Simulation summary

ScYN<sub>2</sub> [R-3m, no. 166]
functional: GGA-PBE
relative energy vs. Cm ordering: -6.347 meV per atom

Ge<sub>2</sub>Sb<sub>2</sub>Te<sub>5</sub> [P1, no. 1], P1-ordered, unlike-pair fraction 44%
functional: GGA-PBEsol
remark: doubtful: it includes the strain energy of another functional's geometry
relative energy vs. Cm ordering: -2.300 meV per atom

Zn<sub>2</sub>CdMgO<sub>4</sub> [P1, no. 1], P1-ordered, unlike-pair fraction 47%
functional: PBEsol+D3
remark: doubtful: it includes the strain energy of another functional's geometry
relative energy vs. Cm ordering: -7.466 meV per atom

ordered Ga<sub>0.5</sub>Al<sub>0.5</sub>As [Pmn2<sub>1</sub>, no. 31]
functional: PET-OMAD-S (machine-learned potential)
relative energy vs. Cm ordering: -0.523 meV per atom